Simulation summary

Cu2LuLaO2S2 (#99) by r2SCAN -> enthalpy of formation -2.22 eV atom⁻¹
Pd2BaGe (#166) by SevenNet-l3i5 (machine-learned potential) (remark: without LO-TO splitting) -> highest phonon wavenumber at q = 0 (without LO–TO splitting) 183 cm^-1
CuIn2PSe2 (I-4m2), at 2 GPa by BLYP+SOC -> softest optical mode frequency at q = 0 (negative if unstable) 50.12 cm^-1
WMo (Cmmm) by AM05 -> enthalpy of formation 0.00 eV atom⁻¹